the reaction HCOOH* → HCO* + OH* on Ru(0001) precovered with 5.9 O per nm², 1.02 nm² cell / optB88-vdW//rev-vdW-DF2 (remark: not checked against measurements) / reaction energy relative to isolated adsorbed species, without coadsorbate interactions: 0.15 eV